Task: estimate the PBEsol line-up and work functions (HSE06 valence edge cancels) result for a junction with 1 atomic layers of BeTe sandwiched between Rh and Si(110).
Answer: pinning factor S 0.15

Q: What does PBEsol line-up and work functions (HSE06 valence edge cancels) give for a junction with 3 atomic layers of BeTe sandwiched between Ti and Ge(110)?
A: The pinning factor S is 0.20.

Task: estimate the PBEsol line-up and work functions (HSE06 valence edge cancels) result for the junction between platinum and the (110) face of GaP.
Answer: pinning factor S 0.088